Compound	Case	Functional	Remark	Result
interstitial O at the coincidence interface of Si-terminated CoSi2(111) with bcc Ta(110)	energetically most stable site, one solute per 1.22 nm², matched 5:8 in surface cells, 24.7° rotated, Ta at 0.5% and -1.5% strain	DFT (r2SCAN)	an idealized interface, with no sites tried inside the Ta	shortest O-Ta distance from the solute 2.00 Å; Bader charge of the O solute -1.38 e; Voronoi volume of the O solute 11.3 Å³
interstitial O at the coincidence interface of B20 CoSi(001) with bcc Ta(110)	energetically most stable site, one solute per 1.15 nm², matched 6:15 in surface cells, 1° rotated, Ta at 2.7% and -3.2% strain	DFT (r2SCAN)	an idealized interface, with no sites tried inside the Ta; may not be fully relaxed; the host has moments that may be an artifact; the interface was relaxed in a higher electronic state	shortest O-Ta distance from the solute 2.01 Å; Bader charge of the O solute -1.38 e; Voronoi volume of the O solute 11.3 Å³
interstitial O at the (10-12) twin boundary in WC-type TaN	most stable site, one solute atom per 0.69 nm²	DFT (r2SCAN)	-	shortest O-Ta distance from the solute 1.97 Å; shortest O-N distance from the solute 2.42 Å; Bader charge of the O solute -1.32 e; Voronoi volume of the O solute 11.2 Å³
oxygen at the commensurate interface between Cu(111) and the Ta-terminated (0001) surface of trigonal Ta$_2$N	most energetically favourable site, 1 impurity atom per 0.72 nm², cell matching 13:9, misorientation 13.9°, strain on Ta$_2$N -1.2%/-1.2%	DFT (r2SCAN)	an idealized interface, with no sites tried inside the Ta2N	shortest O-Ta distance from the solute 2.03 Å; shortest O-Cu distance from the solute 2.08 Å; shortest O-N distance from the solute 2.68 Å; Bader charge of the O solute -1.31 e; Voronoi volume of the O solute 10.2 Å³
oxygen at the coincidence-lattice interface between Ru(0001) and the Ta-terminated (0001) face of WC-type TaN	most energetically favourable site, 1 impurity atom per 1.01 nm², cell matching 16:13, misorientation 13.9°, strain on TaN 2.2%/2.2%	DFT (r2SCAN)	an idealized interface, with no sites tried inside the TaN	shortest O-Ta distance from the solute 2.05 Å; shortest O-Ru distance from the solute 2.42 Å; shortest O-N distance from the solute 2.72 Å; Bader charge of the O solute -1.25 e; Voronoi volume of the O solute 11.0 Å³